DFT results

Crystal, Symmetry, System, Theory, Mean distance to the nearest neighbour [Å], Shortest distance from Hf to its first shell of neighbours [Å], Longest distance from Hf to its first shell of neighbours [Å]
HfNb2TiO8, Cmm2, "+3% uniaxial strain along [001], other dimensions held", DFT (PBEsol), 2.031, 2.082, 2.110